* α-alumina, substitutional Ir on the Al site (Ir_{Al}), charge +1, spin 1/2, about C3 symmetry, nucleus: Al with 6 O at 1.84 to 1.99 Å, 3.57 Å from the atom with the most spin, mean of 3 alike: HSE quadrupole coupling eQVzz/h of ²⁷Al 2.76 MHz, field-gradient asymmetry η 0.44, net spin on the atom (in its Voronoi cell) 0.001 electrons, net p spin on the atom (in its PAW sphere) 0.001 electrons
* wurtzite aluminum nitride (P6_3mc), vacancy-Be pair (V_{N}–Be_{Al}), charge -1, spin 1/2, about Cs symmetry, nucleus: Al with 3 N at 1.92 to 1.96 Å, 2.98 Å from the atom with the most spin, mean of 2 alike: PBEsol on HSE06 geometries (remark: the sign means little, as η is near 1) quadrupole coupling eQVzz/h of ²⁷Al 4.83 MHz